- InGaZnO₄ in a low-density amorphous state at 5.53 g/cm³, Ga atom (bonded to 4 O; 4.00 Å from the defect) at an O vacancy holding one H (charge +1; as H on metal; the missing O was bonded to 1 Ga and 2 Zn; nearest metals Ga at 1.7 Å, Zn at 2.0 Å, Ga at 3.0 Å, Zn at 3.1 Å and Ga at 3.7 Å): DFT (r2SCAN) (remark: not checked against measurements; a learned potential made the glass; without the cell's charged background, about 0.2 eV higher per unit of positive charge; with the core hole its sign may differ) ΔEB(Ga 1s, initial state) with respect to the pristine-film Ga average 0.41 eV, change in the atom's initial-state Ga 1s binding energy on introducing the defect -0.13 eV